Computed values

A-type lanthana, complex of Hf at the La position and a vacant O site, charge 0, spin 1/2, on the O site with 4 La at a mean 2.39 Å, about Cs symmetry, nucleus: La with 7 O at 2.36 to 2.69 Å, 3.9 Å from the atom with the most spin, mean of 2 alike; HSE06 hybrid DFT (remark: hardly checked against measurements for such a metal; this charge is never the stable one; the orbital term is left out, and may be large; the isotropic part lacks core polarization); isotropic HFCC for lanthanum-139: 7.70 MHz; anisotropic ¹³⁹La hyperfine coupling constant b (A∥ = a + 2b): 0.40 MHz